[PBEsol ΔSCF on r2SCAN+rVV10 geometries] bare (111) surface of cubic bixbyite Y2O3, O atom (in C5HF6O2; bonded to C, and to 2 Y of the surface) of reacted hexafluoroacetylacetone (enol) (split into C5HF6O2 (on Y) and H (on O)), adsorbate coverage of 0.52 per nm² (remark: not checked against measurements; other products may be lower; less sure, as electrons probably drifted into a level that the hole pulls down): O 1s CLBE shift referenced to the O bonded to C in the free Hhfac molecule = -1.56 eV
[PBEsol ΔSCF on r2SCAN geometries] monoclinic ZrO2 (P2_1/c), vacancy–Y defect pair (V_O–Y_Zr), charge -1, on the O site with 3 Zr at 2.05 to 2.16 Å, atom: O with 2 Zr at 2.00 to 2.11 Å and 1 Y at 2.16 Å, 2.2 Å from the defect (remark: such values missed their lab check): O 1s XPS chemical shift vs. the equivalent site in the defect-free crystal = -0.36 eV, O 1s XPS chemical shift vs. the mean of all oxygen sites in the defect-free crystal = -0.58 eV
[r2SCAN ΔSCF on r2SCAN+rVV10 geometries] Si0.5Ge0.5(100)-p(2×2) (clean, asymmetric-dimer model), O atom (bonded to H and C, and to Si of the surface) of intact adsorbed iPrOH, adsorbate coverage of 0.82 per nm² (remark: not checked against measurements; one random arrangement of the alloy): O 1s core-level shift (CLS) vs. O bonded to H and C in gas-phase iPrOH = 0.84 eV, initial-state part of the O 1s shift (relative to O bonded to H and C in gaseous iPrOH) = 3.64 eV, final-state (screening) part of the O 1s shift (relative to O bonded to H and C in gaseous iPrOH) = -2.80 eV
[r2SCAN ΔSCF on HSE06 geometries] bilayer of a-SiO2 on top of a-InGaZnO4, added O atom (bonded to 2 Ga at 1.91 to 1.92 Å, 1 In at 2.10 Å and 1 Zn at 2.11 Å; 4.4 Å into the amorphous InGaZnO4 from the interface) at interstitial O (charge -2; 4.4 Å into the amorphous InGaZnO4 from the interface) in a stack (remark: atoms' shifts narrowly missed their lab check; one small model of the interface; atoms move off their sites; not converged with the cell's size): O 1s CLS vs. mean BE inside defect-free a-InGaZnO4 = -0.62 eV
[HSE06 ΔSCF on r2SCAN geometries] amorphous Ga-Zn oxide (Ga:Zn = 2:1), O atom (neighbours Ga at 1.86 Å (which has 5 O), Ga at 1.87 Å (4 O), Ga at 1.94 Å (4 O)), defect-free, quenched sample 3 (remark: not checked against measurements; a learned potential made the glass): O 1s XPS binding energy shift vs. the mean over O atoms in the defect-free film = 0.46 eV
[PBEsol ΔSCF on r2SCAN geometries] hexagonal La2O3 (P-3m1), Hf on La's site next to interstitial H, charge 0, on the O site with 4 La at 2.37 to 2.45 Å, atom: O with 4 La at 2.31 to 2.59 Å and 3 O at 2.86 to 2.87 Å, part of the defect (remark: such values missed their lab check): O 1s XPS chemical shift vs. the mean of all oxygen sites in the defect-free crystal = -0.16 eV
[PBEsol ΔSCF on HSE06 geometries] Hf0.5Zr0.5O2/SiO2 gate stack on Si(001), O atom (bonded to 2 Si at 1.64 to 1.67 Å with an angle of 141°; 3.4 Å from the defect's centre; 1.0 Å into the amorphous SiO2 from the Si/SiO2 interface at the channel's upper face) at a Si dangling bond (backed by three Si) (charge 0; spin moment 1 μB; 0.6 Å into the Si from the Si/SiO2 interface at the channel's upper face) in a stack (remark: atoms' shifts narrowly missed their lab check; one small model of the interface; the mean of any spin-split line): EB(O 1s) − mean EB(O 1s, interior of defect-free a-SiO2 on the upper channel face) = -0.74 eV
[LAK ΔSCF on r2SCAN geometries] amorphous 4:1:1 indium-gallium-zinc oxide, O atom (neighbours Zn at 1.89 Å (which has 4 O), Zn at 1.96 Å (5 O), In at 1.98 Å (5 O); 2.5 Å from the defect) at an O vacancy with one H 3.7 Å away (charge -1; as H on metal; the missing O was bonded to 4 In; the metals nearest to the vacant site are Ga at 1.7 Å, In at 1.7 Å, In at 1.8 Å, In at 3.2 Å and Zn at 3.6 Å) (remark: not checked against measurements; a learned potential made the glass; it may ionize in a larger cell; metals trap two of the electrons, and in HSE06 such forms are almost never as stable as charge +1; without the cell's charged background, about 0.2 eV higher per unit of positive charge): O 1s XPS binding energy shift vs. the mean over O atoms in the defect-free film = -0.75 eV
[r2SCAN ΔSCF on HSE06 geometries] orthorhombic Hf0.5Zr0.5O2(100) slab supported on non-crystalline Al2O3, added O atom (bonded to 1 O at 1.45 Å and 1 Al at 1.81 Å with an angle of 96°; 4.1 Å into the amorphous Al2O3 from the interface) at interstitial O (charge 0; 4.1 Å into the amorphous Al2O3 from the interface) in a stack (remark: atoms' shifts narrowly missed their lab check; one small model of the interface; the alloy is an ordered stand-in; a lower structure may be missing; includes this model's interface dipole): O 1s core-level shift from the average line within undefected orthorhombic-phase Hf0.5Zr0.5O2 = 2.29 eV
[r2SCAN ΔSCF on HSE06 geometries] amorphous HfO2 on amorphous Al2O3, O atom (bonded to 3 Al at 1.77 to 1.81 Å; 2.0 Å from the defect's centre; 3.0 Å into the amorphous Al2O3 from the interface) at an O vacancy (charge +2; 4.2 Å into the amorphous Al2O3 from the interface) in a stack (remark: atoms' shifts narrowly missed their lab check; one small model of the interface; includes a wider rearrangement of the stack): O 1s CLS vs. mean BE inside defect-free a-Al2O3 = 1.56 eV
[HSE06 ΔSCF on r2SCAN geometries] amorphous In-Zn oxide (In:Zn = 2:1), O atom (neighbours Zn at 1.92 Å (which has 4 O), Zn at 2.02 Å (5 O), In at 2.15 Å (5 O), In at 2.23 Å (6 O)), defect-free, quenched sample 7 (remark: not checked against measurements; a learned potential made the glass): O 1s XPS binding energy shift vs. the mean over O atoms in the defect-free film = 0.37 eV
[HSE06 ΔSCF on r2SCAN geometries] amorphous 1:3:2 indium-gallium-zinc oxide, O atom (neighbours Ga at 1.87 Å (which has 4 O), Zn at 1.89 Å (3 O), In at 2.08 Å (5 O); 3.74 Å from the defect) at an O vacancy holding one H (charge -1; as H on metal; the missing O was bonded to 2 In, 1 Ga and 1 Zn; nearest metals Ga at 2.1 Å, In at 2.2 Å, Zn at 2.2 Å, In at 2.4 Å and Zn at 3.2 Å) (remark: not checked against measurements; a learned potential made the glass; it may ionize in a larger cell; metals trap two of the electrons, and in HSE06 such forms are almost never as stable as charge +1; without the cell's charged background, about 0.2 eV higher per unit of positive charge): O 1s XPS binding energy shift vs. the mean over O atoms in the defect-free film = -0.38 eV
[HSE06 ΔSCF on r2SCAN geometries] amorphous indium gallium oxide with an atomic In:Ga ratio of 1:2, hydroxyl's O at interstitial H (charge -1; with two electrons trapped on metals) (remark: a learned potential made the glass; without the cell's charged background, about 0.2 eV higher per unit of positive charge; some sites may ionize in a larger cell; some sites aren't minima in HSE06; most sites include a lasting rearrangement of the glass; most sites are probably less stable than at charge +1): mean O 1s binding-energy shift of the 11 sites coordinated by 1 In and 1 Ga, referenced to the mean for O in the defect-free film = 0.84 eV, mean O 1s binding-energy shift of the 7 sites coordinated by 1 In and 2 Ga, referenced to the mean for O in the defect-free film = 1.05 eV
[HSE06 ΔSCF on r2SCAN geometries] amorphous Ga2O3 (a-Ga2O3), O atom (neighbours Ga at 1.83 Å (which has 4 O), Ga at 1.85 Å (4 O), Ga at 1.86 Å (5 O); 2.79 Å from the defect) at an O vacancy (charge +2; the missing O was bonded to 2 Ga; nearest metals Ga at 2.5 Å, Ga at 2.9 Å, Ga at 3.2 Å, Ga at 3.4 Å and Ga at 3.6 Å) (remark: not checked against measurements; a learned potential made the glass; includes a lasting rearrangement of the glass; without the cell's charged background, about 0.2 eV higher per unit of positive charge): O 1s XPS binding energy shift vs. the mean over O atoms in the defect-free film = 1.07 eV
[PBEsol ΔSCF on HSE06 geometries] SiO2/Si(001) under 1.5% biaxial compressive strain, O atom (bonded to 1 H at 1.05 Å and 2 Si at 1.72 Å; bonded to the added H; 4.2 Å into the amorphous SiO2 from the interface) at interstitial H (charge +1; 4.8 Å into the amorphous SiO2 from the interface) in a stack (remark: atoms' shifts narrowly missed their lab check; one small model of the interface): ΔEB(O 1s) relative to the same atom in the defect-free system = 2.91 eV, initial-state contribution to the O 1s core-level shift relative to the same atom without the defect = 2.92 eV, O 1s chemical shift due to final-state effects, relative to the same atom in the defect-free system = -0.01 eV
[LAK ΔSCF on r2SCAN geometries] amorphous gallium zinc oxide with an atomic Ga:Zn ratio of 1:1, O atom (neighbours Ga at 1.84 Å (which has 4 O), Zn at 1.87 Å (3 O), Zn at 1.91 Å (4 O); 3.13 Å from the defect) at an O vacancy holding one H (charge +1; as H on metal; the missing O was bonded to 1 Ga and 2 Zn; nearest metals Ga at 1.7 Å, Zn at 2.0 Å, Zn at 2.2 Å, Zn at 2.9 Å and Zn at 3.8 Å) (remark: not checked against measurements; a learned potential made the glass; without the cell's charged background, about 0.2 eV higher per unit of positive charge): O 1s XPS binding energy shift vs. the mean over O atoms in the defect-free film = -0.55 eV
[r2SCAN ΔSCF] baddeleyite-type HfO2, Li–Ti defect pair (Li_i–Ti_Hf), charge +1, atom: O with 1 Ti at 1.95 Å, 1 Li at 2.10 Å and 2 Hf at 2.15 to 2.21 Å, 2.0 Å from the defect (remark: such values missed their lab check): O 1s XPS chemical shift vs. the equivalent site in the defect-free crystal = 0.29 eV, O 1s XPS chemical shift vs. the mean of all oxygen sites in the defect-free crystal = 0.05 eV, initial-state O 1s binding-energy shift with respect to the corresponding site in the pristine crystal = 0.58 eV, final-state relaxation contribution to the O 1s BE shift from the perfect-lattice value at the same site = -0.29 eV
[r2SCAN ΔSCF on r2SCAN+rVV10 geometries] adsorbate-free Pd (111) facet, O atom (bonded to Ru, and to Pd of the surface; one of 3 alike) of intact adsorbed RuO4, adsorbate coverage of 0.95 per nm² (remark: not checked against measurements): ΔBE(O 1s) vs. O bonded to Ru in RuO4(g) (adsorbate-free surface work function Φ added) = -4.49 eV, O 1s BE shift, initial-state part (adsorbate-free surface WF added, reference: O bonded to Ru in gas-phase RuO4) = -1.01 eV, electronic relaxation part of the work-function-corrected oxygen 1s XPS shift vs. O attached to Ru in RuO4 vapour (Φ of the adsorbate-free surface added) = -3.48 eV
[r2SCAN ΔSCF] W(110)/a-HfO2/W(110) (+6.2 O/nm²), O atom (bonded to 4 Hf at 2.11 to 2.32 Å; 2.5 Å from the defect's centre; 3.5 Å into the amorphous HfO2 from the electrode's outer plane) at H on O's site (1.3 Å outside the electrode's outer plane) in a stack (remark: atoms' shifts narrowly missed their lab check; one small model of the interface; the stack has a lower, rebuilt form): ΔEB(O 1s) relative to the same atom in the defect-free system = 0.09 eV
[HSE06 ΔSCF on r2SCAN geometries] bixbyite In2O3 (Ia-3), Ti–Si defect pair (Ti_In–Si_In), charge +2, on the In site with 6 O at 2.13 to 2.23 Å, atom: O with 1 Si at 1.69 Å and 2 In at 2.33 to 2.47 Å, 1.7 Å from the defect (remark: such values missed their lab check): O 1s XPS chemical shift relative to the defect-free host = 1.14 eV
[r2SCAN ΔSCF on HSE06 geometries] SiO2/4H-SiC (polar faces), O atom (bonded to 2 Si at 1.59 to 1.60 Å with an angle of 133°; 3.0 Å from the defect's centre; 1.8 Å into the amorphous SiO2 from the interface at the C face (000-1) of 4H-SiC) at a C dangling bond (backed by three Si) with added F (charge 0; 0.2 Å into the 4H-SiC from the interface at the C face (000-1) of 4H-SiC) in a stack (remark: atoms' shifts narrowly missed their lab check; one small model of the interface): O 1s CLS vs. mean BE inside defect-free a-SiO2 = -0.71 eV
[PBEsol ΔSCF on HSE06 geometries] bilayer of a-Al2O3 on top of a-InGaZnO4, O atom (bonded to 1 H at 0.96 Å, 1 Zn at 1.96 Å and 2 In at 2.20 to 2.36 Å; bonded to the added H; 3.1 Å into the amorphous InGaZnO4 from the interface) at an O vacancy with added H (charge +3; 2.1 Å into the amorphous InGaZnO4 from the interface) in a stack (remark: atoms' shifts narrowly missed their lab check; one small model of the interface; includes a wider rearrangement of the stack; an unsure alignment; atoms move off their sites; the passivant doesn't stay bonded at the defect): ΔEB(O 1s) relative to the same atom in the defect-free system = 2.23 eV, initial-state contribution to the O 1s core-level shift relative to the same atom without the defect = 1.41 eV, O 1s chemical shift due to final-state effects, relative to the same atom in the defect-free system = 0.82 eV
[r2SCAN ΔSCF on HSE06 geometries] Al2O3 on a 4H-SiC(0001) substrate, O atom (bonded to 3 Al at 1.90 to 1.93 Å; 2.5 Å from the defect's centre; 2.1 Å into the amorphous Al2O3 from the interface at the C face (000-1) of 4H-SiC) at an O vacancy (charge 0; 2.1 Å into the amorphous Al2O3 from the interface at the C face (000-1) of 4H-SiC) in a stack (remark: atoms' shifts narrowly missed their lab check; one small model of the interface): O 1s CLS vs. mean BE inside defect-free a-Al2O3 = -0.72 eV
[HSE06 ΔSCF on r2SCAN geometries] amorphous indium gallium oxide with an atomic In:Ga ratio of 1:1, O atom (neighbours Ga at 1.83 Å (which has 4 O), Ga at 1.94 Å (4 O), In at 2.08 Å (5 O); 2.47 Å from the defect) at interstitial H (charge -1; as H on metal; nearest metals Ga at 1.6 Å, In at 2.0 Å, Ga at 2.7 Å, In at 2.7 Å and Ga at 3.3 Å) (remark: not checked against measurements; a learned potential made the glass; usually not the lowest form at this charge; without the cell's charged background, about 0.2 eV higher per unit of positive charge): O 1s XPS binding energy shift vs. the mean over O atoms in the defect-free film = -0.08 eV